Simulation summary

| compound | space group | functional | density of states at the Fermi level [per eV per atom] |
|---|---|---|---|
| orthorhombic NbTa5 | Cmmm | DFT (r2SCAN) | 1.28 |
| CuAu-type BiLi | - | DFT (r2SCAN) | 0.31 |